Calculated properties

WSnS2Se2, Te substituting for Se (Te_Se) (2-fold site) in a sheet, 25% Te / r2SCAN+SOC (remark: doubtful) / electron work function: 5.81 eV
Ga6PAs5 (P-4m2, No. 115), neutral Ga vacancy (V_Ga) (site 1 of 3), 24-atom cell, from the pure elements / WC (remark: doubtful: it includes the strain energy of another functional's geometry) / formation enthalpy: 3.13 eV
Y2Mo2Ge2C (C2/m), (100) surface, 13.7 Å film / MS-B86bl / electron work function: 3.30 eV
Ca2MgAu3Al4 (C222, No. 21) / DFT-r2SCAN / unit-cell edge length a: 6.065 Å / unit-cell parameter b: 6.071 Å / c-axis lattice parameter: 11.15 Å